Ba2RhO4 in I41/acd by r2SCAN -> net moment 0.14 μB/atom
MnPd2Au in Fm-3m by r2SCAN -> net moment 0.00 μB/atom
Na3Ca2RhO6 in C2/m by r2SCAN -> net moment 0.00 μB/atom
NaCu6InO8 in Pm-3 by r2SCAN -> net moment 0.00 μB/atom